WC run on TiCrB₄ (titanium chromium boride) (P6/mmm), point defect Hf(Ti), 1 in 4 (remark: doubtful: it includes the strain energy of another functional's geometry) finished: ΔE_sub = 0.55 eV
PBE run on W₄BO(100) (I4̄m2), 6.5 Å film finished: mean nearest-neighbour (NN) spacing = 2.136 Å, z_max − z_min of the slab's atomic positions = 5.678 Å, minimum nearest-neighbour distance = 2.003 Å